## MgCdZnSe3 (space group P3m1)
PBEsol results
heat of formation: -0.80 eV per atom

## TaAu5 (space group Amm2)
HSE06 results
remark: doubtful: it includes the strain energy of another functional's geometry
heat of formation: 0.05 eV per atom

## ZrUS2Se2 (space group Pmn21)
MACE-MPA-0 (machine-learned potential) results
heat of formation: -1.29 eV per atom

## La4PoTe3 (space group Pm-3m)
LAK results
remark: doubtful: it includes the strain energy of another functional's geometry
heat of formation: -1.57 eV per atom

## Hf3Se2 (space group I4/mmm), nanosheet, 1-layer slab
MS0 results
remark: doubtful: it includes the strain energy of another functional's geometry
heat of formation: -0.94 eV per atom

## In2SbAsS6Se2 (space group P1)
vdW-DF-cx results
remark: doubtful: it includes the strain energy of another functional's geometry
heat of formation: -0.23 eV per atom

## RbNaCuAs (space group P21/m)
AM05 results
remark: doubtful: it includes the strain energy of another functional's geometry
heat of formation: -0.26 eV per atom

## Ga5NP3As (space group R3m)
r²SCAN results
heat of formation: -0.35 eV per atom

## BaYAgTe3 (space group Cmcm)
r²SCAN results
heat of formation: -1.50 eV per atom

## HfMo2Ti2S5Se5 (space group Cm)
rVV10 results
heat of formation: -0.97 eV per atom

## Sr4ZnCdGe4O2S12 (space group P-4)
LDA results
remark: doubtful: it includes the strain energy of another functional's geometry
heat of formation: -1.36 eV per atom

## marcasite FeS2
HSE06 results
heat of formation: -0.44 eV per atom
experimental value: formation enthalpy -169.4 kJ/mol (marcasite, 298 K)

## Cs2CaSe2 (space group Ibam)
HSE06 results
heat of formation: -1.56 eV per atom

## Ag2Cr2TiSe6 (space group P-31m)
HSE06 results
remark: doubtful: it includes the strain energy of another functional's geometry
heat of formation: -0.76 eV per atom

## RbInBr2 (space group C2/c)
HSE06 results
remark: doubtful: it relaxed to a cell whose proportions differ from the given one's by over 8%
heat of formation: -1.34 eV per atom

## SrI2 (space group Pbca)
r2SCAN+D3(BJ) results
heat of formation: -2.21 eV per atom
experimental value: formation enthalpy -558.1 kJ/mol (298 K)

## arsenopyrite-type RhSb2
LDA results
remark: doubtful: it includes the strain energy of another functional's geometry
heat of formation: -0.48 eV per atom

## beta′-Mg9Si5
AM05 results
remark: doubtful: it includes the strain energy of another functional's geometry
heat of formation: -0.11 eV per atom

## FeCo9 (space group P-6m2)
PBEsol results
heat of formation: 0.02 eV per atom

## La3IrPt2 (space group C2/m)
GAM results
remark: doubtful: it includes the strain energy of another functional's geometry
heat of formation: -0.62 eV per atom

## Au6CuIn2 (space group P42/mnm)
HSE06 results
remark: doubtful: it includes the strain energy of another functional's geometry
heat of formation: -0.14 eV per atom

## Ba2YS3 (space group P-3m1)
r²SCAN results
heat of formation: -2.36 eV per atom

## Sr3IrC3P2N (space group Pm)
PBEsol results
heat of formation: -0.36 eV per atom

## Pt2Ni5 (space group C2/m)
r²SCAN results
heat of formation: -0.08 eV per atom